First-principles data

| Formula | System | Theory | Remark | Result |
|---|---|---|---|---|
| distorted cubic TaN(100), bare | reaction BuSH → SH* + C4H9* (BuSH = butanethiol), 1.54 nm² cell, gas at 10 Pa | transition-state theory on rev-vdW-DF2//r2SCAN+rVV10 | this method missed its lab check on sticking probabilities; a structure isn't fully relaxed; its electronic state is in doubt; the ideal slab's distortion is peculiar to this cell; with estimated vibrations | log10 of the rate constant of the reaction from the adsorbed state in s⁻¹ (250 °C) 5.4 |
| hydroxylated monoclinic ZrO2(-111), with 4.5 bridging OH per nm², carrying the product of Ru(dmbd)(CO)3 → Ru(dmbd)(CO)2* + CO | reaction Ru(dmbd)(CO)2* + H2 → Ru(dmbd)(CO)(H2)* + CO, 1.33 nm² cell, gas at 10 Pa | transition-state theory on HSE06-D3(BJ)//r2SCAN+rVV10 | not checked against measurements | log10 of the net rate per site in s⁻¹, ignoring competing reactions (150 °C) -17.0; log10 of the net rate per site in s⁻¹, ignoring competing reactions (250 °C) -13.0; log10 of the net rate per site in s⁻¹, ignoring competing reactions (350 °C) -10.3; log10 of the net rate per site in s⁻¹, ignoring competing reactions (450 °C) -8.3 |
| monoclinic HfO2(001) after amination to coverages of 3.8 nm⁻² bridging NH2 and 3.8 nm⁻² bridging OH | reaction Hf(NMe2)4 → HfC8H24N4(H)* (in which the surface's O-H bond parts, with what it took from the surface in brackets; Hf(NMe2)4 = tetrakis(dimethylamido)hafnium), 1.06 nm² cell | HSE06-D3(BJ)//r2SCAN+rVV10 | r2SCAN+rVV10 missed its lab check on barriers; crowded by its periodic images; the slab has a lower form | activation barrier (from the adsorbed state) 0.37 eV; transition-state energy (relative to the separated reactants) -1.30 eV |
| W(110) (clean surface) | MoO2Br2 adsorbed on a full inhibitor layer of butanethiol (bound by BuSH → C4H9S* + ½ H2; 6.1 per nm²), less one molecule per cell,, 1.48 nm² cell | transition-state theory on optB88-vdW//r2SCAN+rVV10 | not checked against measurements; it binds more strongly between the inhibitors; the adsorbed precursor is ionized, so this holds only at about one per cell; the reference layer relaxed to a lower form; with estimated vibrations | Arrhenius activation energy of molecular desorption (400 °C) 0.98 eV; log10 of the rate constant of molecular desorption in s⁻¹ (250 °C) 7.5; log10 of the rate constant of molecular desorption in s⁻¹ (400 °C) 9.6; log10 of the rate constant of molecular desorption in s⁻¹ (550 °C) 11.0 |
| a-SiO2 with an OH site density of 4.1 sites/nm² | reaction AlHMe2 → AlC2H6* + H* (AlHMe2 = hydridodimethylaluminium), 1.45 nm² cell, gas at 10 Pa | transition-state theory on rev-vdW-DF2//r2SCAN+rVV10 | this method missed its lab check on sticking probabilities; one patch of a glass that a learned potential made; the slab has a lower form; with estimated vibrations | log10 of the rate constant of the reaction from the adsorbed state in s⁻¹ (250 °C) 1.7 |
| Ta(110) (clean surface) | reaction Ru(EtCp)2 → Ru(EtCp)* + EtCp* (Ru(EtCp)2 = bis(ethylcyclopentadienyl)ruthenium), 1.23 nm² cell | rev-vdW-DF2//r2SCAN+rVV10 | not checked against measurements | reaction energy (from the separated reactants to the adsorbed products) -4.65 eV |
| Ru(0001) (clean surface) | reaction [C4H7O]* + HfI4 → I* + [C4H7O]HfI3* at a full inhibitor layer of butanal (bound by butanal → C4H7O* + ½ H2; 3.8 per nm²), 1.57 nm² cell, gas at 10 Pa | transition-state theory on optB88-vdW//r2SCAN+rVV10 | not checked against measurements; from a constrained structure, not a true saddle; the top may be a constrained point on the way into the layer; with estimated vibrations | Arrhenius activation energy of the reaction from the adsorbed state (250 °C) 0.33 eV; log10 of the reverse rate constant in s⁻¹ (250 °C) 0.3; log10 of the forward rate per site in s⁻¹, ignoring the reverse reaction (250 °C) 1.5 |
| Cu2O(100) with 5.6 bridging OH per nm² (a model of copper's native oxide), carrying the product of MoCp2H2 → MoH(C5H5)2* + H* | H2 adsorbed, 1.43 nm² cell | transition-state theory on optB88-vdW//r2SCAN+rVV10 | not checked against measurements | Arrhenius activation energy of molecular desorption (250 °C) 0.02 eV; log10 of the rate constant of molecular desorption in s⁻¹ (150 °C) 12.1; log10 of the rate constant of molecular desorption in s⁻¹ (250 °C) 12.2; log10 of the rate constant of molecular desorption in s⁻¹ (350 °C) 12.2; log10 of the rate constant of molecular desorption in s⁻¹ (450 °C) 12.2 |